Computed values

[LAK on r²SCAN geometries] amorphous InGaZnO4, Ga atom (neighbours O at 1.80, 1.81 and 1.94 Å; nearest metal Zn at 2.89 Å; 1.78 Å from the defect) with the most spin in its sphere at an O vacancy holding one H (charge 0; as H on metal; the missing O was bonded to 2 Ga and 1 Zn; nearest metals Ga at 1.7 Å, Ga at 1.8 Å, Zn at 2.0 Å, Zn at 3.8 Å and In at 3.8 Å) (remark: a learned potential made the glass; it may ionize in a larger cell; this form is never the stable one in HSE06): l = 0 component of the spin population in the atom's PAW augmentation sphere = 0.115 electrons, n_p↑ − n_p↓ within the atomic PAW sphere = 0.115 electrons, d spin density integrated over the atom's PAW sphere = 0.005 electrons